DFT results

1. C1 Ti1 W1 (Cmmm, #65): r2SCAN+SOC density of electronic states g(E) within roughly 0.2 eV on either side of the Fermi level 0.463 states/eV per atom, Drude plasma energy ħω_p averaged over directions 4.266 eV, orientation-averaged ρλ product 12.46 10⁻¹⁶ Ω m²
2. As1 Ga1 In1 N1 (Pmm2, #25): DFT-PBE density of electronic states g(E) within roughly 0.2 eV on either side of the Fermi level 0.235 states/eV per atom, average Fermi velocity 5.147 10⁵ m/s
3. D022 NbAl3 (I4/mmm, #139): DFT-PBEsol density of electronic states g(E) within roughly 0.2 eV on either side of the Fermi level 0.133 states/eV per atom, Drude plasma energy ħω_p averaged over directions 1.653 eV, free-carrier plasma energy in the ab plane 1.611 eV, ħω_p,c 1.732 eV, orientation-averaged ρλ product 73.55 10⁻¹⁶ Ω m², (ρλ)_ab 78.22 10⁻¹⁶ Ω m²
4. alpha-Sn (Fd-3m), -2.4% uniaxial strain along [110], other dimensions held: DFT-r2SCAN density of electronic states g(E) within roughly 0.2 eV on either side of the Fermi level 0.028 states/eV per atom, strain energy 5.356 meV atom⁻¹, stress along the uniaxial loading direction (positive for tension) -2.036 GPa
5. WC-type NbN (P-6m2), +2% biaxial strain in the (11-20) plane: LDA (VWN) density of electronic states g(E) within roughly 0.2 eV on either side of the Fermi level 0.107 states/eV per atom
6. L10 PdHg: AM05 density of electronic states g(E) within roughly 0.2 eV on either side of the Fermi level 0.289 states/eV per atom, average Fermi velocity 9.534 10⁵ m/s
7. Au1 Ge1 Sc1 (P63mc, #186): DFT-r2SCAN (remark: doubtful) density of electronic states g(E) within roughly 0.2 eV on either side of the Fermi level 0.133 states/eV per atom
8. Mo3 Ta1 (P4/mmm, #123), fixed WMo3 cell: DFT-PBEsol (remark: doubtful) density of electronic states g(E) within roughly 0.2 eV on either side of the Fermi level 0.509 states/eV per atom, average Fermi velocity 6.957 10⁵ m/s
9. Hf1 N2 Ta1 (P-6m2, #187): DFT-PBE density of electronic states g(E) within roughly 0.2 eV on either side of the Fermi level 0.331 states/eV per atom, average Fermi velocity 4.841 10⁵ m/s
10. Heusler ScCu2In (Fm-3m): DFT (LDA) density of electronic states g(E) within roughly 0.2 eV on either side of the Fermi level 0.356 states/eV per atom, average Fermi velocity 5.978 10⁵ m/s, arithmetic mean of the Voigt and Reuss shear moduli 54.49 GPa, Hill Young's modulus EH 142.4 GPa, second-order elastic constant C11 160.7 GPa, second-order elastic constant C12 103.6 GPa
11. Al2 Cu1 Ti1 (P4/mmm, #123): DFT-r2SCAN density of electronic states g(E) within roughly 0.2 eV on either side of the Fermi level 0.493 states/eV per atom, average Fermi velocity 4.112 10⁵ m/s
12. alpha-Zr (P63/mmc): DFT-PBEsol density of electronic states g(E) within roughly 0.2 eV on either side of the Fermi level 1.028 states/eV per atom, average Fermi velocity 3.238 10⁵ m/s, Drude plasma energy ħω_p averaged over directions 4.175 eV, free-carrier plasma energy in the ab plane 3.982 eV, ħω_p,c 4.536 eV, orientation-averaged ρλ product 12.40 10⁻¹⁶ Ω m²